[PW91] ordered PtGe0.5Si0.5, (100)-oriented film, thickness ≈ 8 Å, indexed as {110} in the underlying tetragonal cell: density of electronic states g(E) within roughly 0.2 eV on either side of the Fermi level = 0.287 states/eV per atom
[LDA (VWN)] NiAs-type PV, (10-10) slab, thickness t = 13.6 Å: density of electronic states g(E) within roughly 0.2 eV on either side of the Fermi level = 0.858 states/eV per atom
[optB88-vdW] MgYAg [P-62m], (10-10) surface, 13.1 Å film: density of electronic states g(E) within roughly 0.2 eV on either side of the Fermi level = 0.984 states/eV per atom
[DFT-PBE] monoclinic Ge2MoSi2Ta [C2/m], (1 0 0) slab, thickness t = 16.3 Å: density of electronic states g(E) within roughly 0.2 eV on either side of the Fermi level = 0.471 states/eV per atom
[DFT-PBEsol] tetragonal CN3Ti4 [P4/mmm], (1 1 0) slab, thickness t = 10.6 Å: density of electronic states g(E) within roughly 0.2 eV on either side of the Fermi level = 0.438 states/eV per atom
[DFT-PBE] tetragonal Al3NiRu [I4mm], (1 1 0) slab, thickness t = 6.5 Å: density of electronic states g(E) within roughly 0.2 eV on either side of the Fermi level = 0.482 states/eV per atom
[DFT-PBE] orthorhombic CoGeNiSi [Pmc2_1], (0 1 0) slab, thickness t = 17.5 Å: density of electronic states g(E) within roughly 0.2 eV on either side of the Fermi level = 0.363 states/eV per atom
[DFT-PBE] SmCd [Pm-3m], (110) surface, 5.5 Å film: density of electronic states g(E) within roughly 0.2 eV on either side of the Fermi level = 4.299 states/eV per atom, spin polarisation in the vicinity of the Fermi level = 80.40 %, largest local spin magnetic moment μ_spin = 5.627 Bohr magnetons